Computed values

DFT-PBEsol predicts that Mg3Te2Se (space group Immm) has a polycrystalline shear wave velocity of 2.747 km/s and an elastic-constant Debye temperature T<sub>D</sub> of 314.4 K.

DFT (r2SCAN) gives In<sub>Pd</sub> (next to 6 Ag, 4 Pd and 2 Sn) in Pd<sub>3</sub>Ag<sub>2</sub>Sn intermetallic (space group No. 10) (1-in-12 replacement) a DOS within ~0.4 eV of E<sub>F</sub> of 0.344 states/eV per atom.

DFT-PBEsol predicts that the (11-20) surface of TiCoSi4 (space group R-3m) (9.0 Å film) has a specific surface energy of 1.91 J/m2.

PBEsol+D3 predicts that a (010)-oriented surface of magnesium cadmium zinc selenide MgCdZnSe<sub>3</sub> (space group No. 44) (6.2 Å thin film) has an E<sub>vac</sub> − E<sub>VBM</sub> of 5.72 eV.

DFT-PBEsol predicts that L12 NbRh<sub>3</sub> has a DOS within ~0.4 eV of E<sub>F</sub> of 0.610 states/eV per atom.

DFT (r2SCAN) predicts that a (110)-oriented surface of BaCd intermetallic (space group No. 221) (14.7 Å thin film) has an average nearest-neighbor distance of 3.579 Å, a film thickness measured between the outermost atomic centers of 12.07 Å and a minimum distance between any two atoms of 3.523 Å.

DFT-PBEsol gives Mg<sub>4</sub>La<sub>2</sub>AuAg intermetallic (space group No. 38) a DOS within ~0.2 eV of E<sub>F</sub> of 0.643 states/eV per atom, a shear modulus (VRH average) of 25.89 GPa, an isotropic Young's modulus in the Voigt–Reuss–Hill (VRH) scheme of 66.87 GPa, a Poisson's ratio from the Hill-averaged bulk and shear moduli of 0.291, a longitudinal wave velocity of the polycrystalline aggregate of 3.882 km/s and a polycrystalline shear wave velocity of 2.107 km/s.

DFT (LDA) gives a 2D sheet of Bi1 Br1 Se1 (space group No. 156) (2L) a conduction-band effective mass of 0.26 m₀.

DFT (LDA) gives neutral V<sub>Te</sub> in Pb2 Se3 Sn2 Te1 (space group No. 47) (32-atom supercell, referenced to the pure elements) a formation energy E<sub>f</sub> of 1.89 eV.

hybrid DFT (HSE06) gives neutral Cu<sub>i</sub> in copper zinc chromium sulfide CuZnCr<sub>4</sub>S<sub>8</sub> (space group No. 119) (28-atom supercell, referenced to the pure elements) (remark: doubtful: it includes the strain energy of another functional's geometry) a formation energy E<sub>f</sub> of -0.03 eV.

SevenNet-0 (machine-learned potential) gives Ru substituting for Ir (next to 4 Ir and 8 Nb) in Nb3Ir4Zn (space group P4/mmm) (1 in 16) (remark: doubtful: it relaxed to a cell whose proportions differ from the given one's by over 8%) a substitutional energy of 0.71 eV.

DFT (LDA) predicts that a substitutional vanadium impurity at the Pt site in fluorite-type PtSn<sub>2</sub> (1-in-8 replacement) (remark: doubtful) has a substitutional energy of 2.03 eV.

DFT-PBEsol predicts that Sn<sub>Al</sub> (11-fold site) in δ-Al<sub>3</sub>Ni<sub>2</sub> (1-in-18 replacement) has a substitutional energy of 0.54 eV.

DFT (r2SCAN) gives a (11-20)-oriented surface of scandium zirconium tin carbide ScZrSnC (space group No. 186) (8.3 Å thin film) a workfunction of 3.30 eV.

HISS predicts that a (10-11)-oriented surface of PtNi<sub>2</sub>Sn<sub>4</sub> intermetallic (space group No. 166) (10.7 Å thin film) has a DOS within ~0.2 eV of E<sub>F</sub> of 0.376 states/eV per atom.

PET-OMAD-S+D3(BJ) (machine-learned potential) gives ZrSnS4 (space group Pmc21) a volume of 21.1 Å³/atom.

DFT (r2SCAN) gives a (100)-oriented surface of In4 Sb1 Te3 (space group No. 139) (12.3 Å thin film) a specific surface energy of 0.24 J/m2.

DFT-PBEsol gives a (010)-oriented surface of niobium germanide Nb<sub>5</sub>Ge (space group No. 65) (13.5 Å thin film) a workfunction of 4.91 eV.

DFT (r2SCAN) predicts that neutral Pt<sub>Ga</sub> (site 1 of 3) in Ca<sub>2</sub>Pt<sub>3</sub>InGa<sub>4</sub> intermetallic (space group No. 115) (30-atom supercell, referenced to the pure elements) has a formation energy E<sub>f</sub> of 0.75 eV.

hybrid DFT (HSE06) predicts that a substitutional vanadium impurity at the Al site (4-fold site) in rhombohedral Al<sub>4</sub>C<sub>3</sub> (1-in-36 replacement) has a lattice parameter a of 3.339 Å, a cell length c of 24.90 Å, a ⟨d⟩ from the doped site to its 4 NNs of 2.058 Å and a per-atom volume change ΔV/V<sub>0</sub> of 0.284 %.

DFT (r2SCAN) gives the calcium copper oxide CaCu<sub>3</sub>O<sub>4</sub> (space group No. 65) a DOS within ~0.4 eV of E<sub>F</sub> of 0.053 states/eV per atom, a spin polarization around the Fermi energy of 39.92 % and a largest local spin magnetic moment μ<sub>spin</sub> of 0.528 μB.

N12 gives Ag<sub>Cd</sub> in sodium ytterbium cadmium antimonide Na<sub>2</sub>YbCdSb<sub>2</sub> (space group No. 26) (1-in-4 replacement) (remark: 4f levels left out) a computed gap between the highest occupied and lowest unoccupied levels of 0.000 eV.

SOGGA predicts that neutral V<sub>Pt</sub> (4-fold site) in calcium platinum aluminum silicide CaPt<sub>2</sub>AlSi (space group No. 129) (30-atom supercell, referenced to the pure elements) (remark: doubtful: it includes the strain energy of another functional's geometry) has a formation energy E<sub>f</sub> of 2.10 eV.

DFT-PBEsol gives Sb<sub>W</sub> in tantalum tungsten nitride Ta<sub>2</sub>WN<sub>3</sub> (space group No. 143) (1-in-6 replacement) a DOS within ~0.4 eV of E<sub>F</sub> of 0.303 states/eV per atom.

DFT (r2SCAN) predicts that a neutral Ti vacancy in TiW3 (space group Fm-3m) (32-atom cell) has a mean outward relaxation of the nearest neighbours around the defect of -0.074 Å and a maximum host-atom displacement of 0.074 Å.

rev-vdW-DF2 gives Hf2 S1 Se4 Ta2 Te3 (space group No. 8) a DOS within ~0.4 eV of E<sub>F</sub> of 0.431 states/eV per atom and an enthalpy of mixing ΔH<sub>mix</sub> from the P2/m end members HfTaS<sub>2</sub>Se<sub>2</sub> and HfTaTe<sub>2</sub>Se<sub>2</sub> of 4.504 meV/atom.

hybrid DFT (HSE06) predicts that neutral V<sub>Al</sub> in Ni<sub>3</sub>CuAl<sub>2</sub> intermetallic (space group No. 65) (36-atom supercell, referenced to the pure elements) (remark: doubtful: it includes the strain energy of another functional's geometry) has a formation energy E<sub>f</sub> of 2.76 eV.

HISS gives a (100)-oriented surface of Eu1 Ge1 Li2 S4 (space group No. 121) (9.7 Å thin film) (remark: doubtful: it includes the strain energy of another functional's geometry) a specific surface energy of 0.46 J/m2.

HISS gives a (100) thin film of TiMo<sub>2</sub>Al<sub>2</sub> intermetallic (with a thickness of about 10 Å, orientation given in the ordered crystal's own axes) a computed energy gap of 0.00 eV.

v2-sregTM predicts that a 2D sheet of Ni5 Se2 Si1 (space group No. 139) (2L) has a computed energy gap of 0.00 eV.

DFT-PBEsol predicts that I substituting for Br (site 1 of 2) in Sc4BBr3Cl2 (space group P-1) (1 in 9) has a substitutional energy of 0.73 eV.

rev-vdW-DF2 gives Pb<sub>Sc</sub> (site 2 of 2) in scandium indium aluminum nitride Sc<sub>4</sub>In<sub>2</sub>AlN<sub>7</sub> (space group No. 12) (1-in-8 replacement) (remark: doubtful: it includes the strain energy of another functional's geometry) a substitutional energy of 7.57 eV.